HSE06 on r²SCAN geometries gives an O atom (bonded to 1 In, 1 Ga and 1 Zn; 3.55 Å from the defect) at an O vacancy (charge 0; the missing O was bonded to 2 In and 1 Ga; nearest metals Ga at 1.4 Å, In at 1.8 Å, In at 2.3 Å, Zn at 2.7 Å and Zn at 3.4 Å) in amorphous phase of In-Ga-Zn-O with 4:2:3 cation stoichiometry (remark: such values missed their lab check; a learned potential made the glass) a ¹⁷O C_Q of 6.10 MHz.
DFT (r2SCAN) predicts that an In atom (neighbours O at 2.04, 2.11, 2.11, 2.14 and 2.17 Å; nearest metal In at 3.10 Å; 2.07 Å from the defect) at an O vacancy (charge +2; the missing O was bonded to 3 In; nearest metals In at 2.1 Å, In at 2.1 Å, In at 2.3 Å, In at 3.5 Å and In at 3.6 Å) in non-crystalline In2O3 (remark: such values missed their lab check, which had only other elements; a learned potential made the glass; includes a lasting rearrangement of the glass) has a ¹¹⁵In quadrupolar coupling constant C_Q of 186 MHz and an EFG asymmetry parameter η of 0.58.